{"compound": "Al21Si2P10As9", "space_group": "P1", "system": "pair in the middle configuration", "method": "r2SCAN meta-GGA", "shortest distance between the two Si atoms [Å]": 5.651}
{"compound": "V7SiAl4C4", "space_group": "C2/m", "system": "close pair", "method": "r2SCAN meta-GGA", "shortest distance between the two Si atoms [Å]": 2.808}
{"compound": "Ba6Ni2SiO7", "space_group": "P1", "system": "well-separated dopants", "method": "HSE06 hybrid DFT", "shortest distance between the two Si atoms [Å]": 2.253}